{"formula": "Zr2Ta2Rh", "sg": "I4/mmm", "xc": "BEEF-vdW", "remark": "doubtful: it includes the strain energy of another functional's geometry", "formation enthalpy [eV per atom]": -0.3}
{"formula": "TaVSi", "sg": "P4/nmm", "xc": "WC", "average DOS within approximately ±0.4 eV of the Fermi level [states/eV per atom]": 0.558}
{"formula": "CaBiO3", "sg": "R-3", "xc": "HSE06", "volume [Å³/atom]": 15}
{"formula": "ditantalum silicide", "sg": "I4/mcm", "case": "Mn_Si, sublattice concentration 1/8", "xc": "HSE06", "average DOS within approximately ±0.4 eV of the Fermi level [states/eV per atom]": 0.439}
{"formula": "FrMnSb", "sg": "P4/nmm", "case": "P_Sb, sublattice concentration 1/8", "xc": "r²SCAN+rVV10", "substitution energy E_sub [eV]": -0.3}
{"formula": "ordered LiBa0.5Ca0.5P(11-20) surface", "sg": "P-3m1", "case": "slab thickness = 6.6 Å", "xc": "HSE06", "VBM depth below vacuum [eV]": 3.7}
{"formula": "WCr2PtN", "sg": "P4/mmm", "xc": "HSE06", "maximum site-projected spin moment [μ_B]": 2.498}
{"formula": "Hf4AlP(100) surface", "sg": "I422", "case": "slab thickness = 9.8 Å", "xc": "PBEsol", "workfunction [eV]": 3.3}
{"formula": "Mo3VS5Se3", "sg": "Pm", "xc": "r²SCAN", "average DOS within approximately ±0.4 eV of the Fermi level [states/eV per atom]": 0.319}
{"formula": "TiNb2Ru3", "sg": "P4/mmm", "xc": "PBEsol", "stiffness matrix element C33 [GPa]": 339.1, "stiffness matrix element C44 [GPa]": 79.59, "ν (Hill average)": 0.355, "longitudinal sound velocity vl (polycrystalline) [km/s]": 5.988, "S-wave velocity of the polycrystalline material [km/s]": 2.836, "ΘD (elastic) [K]": 385.2}
{"formula": "CaSrZnBi2", "sg": "Cmc21", "xc": "AK13", "conduction-band effective mass [mₑ]": 0.15}
{"formula": "Mn3Fe3Sn2", "sg": "Pm", "xc": "OFR2", "average DOS within approximately ±0.4 eV of the Fermi level [states/eV per atom]": 0.788, "near-EF spin polarization [%]": 13.89, "maximum site-projected spin moment [μ_B]": 2.200}
{"formula": "NiAs-type AlP", "sg": "P63/mmc", "case": "neutral P interstitial, 48-atom cell, P-rich", "xc": "MACE-MPA-0 (machine-learned potential)", "formation energy E_f [eV]": 2.2}
{"formula": "Hf3Zr3AuSb2(10-10) surface", "sg": "P-62m", "case": "slab thickness = 13.3 Å", "xc": "r²SCAN", "computed bandgap energy [eV]": 0.0}
{"formula": "Co2PtNi2", "sg": "R-3m", "xc": "PBEsol", "magnetization M [μB/atom]": 1.0}
{"formula": "Ta4MoSi3C8", "sg": "P3m1", "case": "v_C^× (site 1 of 8), 48-atom supercell, referenced to the pure elements", "xc": "PBEsol", "formation energy E_f [eV]": 1.7}
{"formula": "c-trihafnium tetranitride", "case": "Mg_Hf, sublattice concentration 1/24", "xc": "MACE-MPA-0 (machine-learned potential)", "substitution energy E_sub [eV]": 3.5}
{"formula": "MAX-phase Mo2GaC", "case": "Pd_Ga, sublattice concentration 1/8", "xc": "r²SCAN", "a [angstrom]": 3.041, "unit-cell parameter c [angstrom]": 13.23, "average bond length at the dopant site (12 nearest neighbors) [angstrom]": 2.924, "per-atom volume change ΔV/V0 [%]": -0.131}
{"formula": "Mg3Pb4S7", "sg": "R-3m", "xc": "HISS+SOC", "computed energy gap between occupied and unoccupied states [eV]": 0.174}
{"formula": "BiInSe3", "sg": "Pnma", "xc": "LDA", "remark": "doubtful: it includes the strain energy of another functional's geometry", "formation enthalpy [eV per atom]": -0.4}
{"formula": "TiMoGe4", "case": "slab cut parallel to the (110) plane, thickness ≈ 8 Å, indices referred to the ordered cell", "xc": "r²SCAN", "VBM depth below vacuum [eV]": 4.3}
{"formula": "LaNi2SnP(100) surface", "sg": "P4/nmm", "case": "slab thickness = 8.5 Å", "xc": "r²SCAN", "specific surface energy [J/m^2]": 1.1}
{"formula": "ordered ZnCl1.5Br0.5", "sg": "Pmm2", "case": "Cd_Zn (next to 2 Br and 2 Cl), sublattice concentration 1/8", "xc": "rVV10", "substitution energy E_sub [eV]": 0.3}
{"formula": "strontium metatantalate", "sg": "C2/m", "xc": "OFR2", "formation enthalpy [eV per atom]": -3.1}